Computed values

| Compound | Case | Method | Remark | Adsorption energy (negative if bound) [eV] |
|---|---|---|---|---|
| H2_ad on the mixed Co–Si termination of CoSi(100) already covered by Si adatoms at an areal density of 13.7 nm⁻² | lateral cell area: 1.17 nm² | r2SCAN+rVV10//rev-vdW-DF2 | the same calculation in rev-vdW-DF2 missed its lab check on clean surfaces; the slab's lower magnetic state isn't used | -0.05 |